{"compound": "amorphous AlN", "system": "iridium-for-aluminum substitution (IrAl)", "method": "HSE06 hybrid DFT", "remark": "this method failed its lab check in oxides; a learned potential made the glass", "standard deviation of the (+2/+1) trap level above EV among sites [eV]": 0.25, "standard deviation of the (+1/0) trap level above EV among sites [eV]": 0.37, "standard deviation of the (0/-1) trap level above EV among sites [eV]": 0.23, "standard deviation of the (-1/-2) trap level above EV among sites [eV]": 0.49, "standard deviation of the (0/-2) trap level above EV among sites [eV]": 0.34}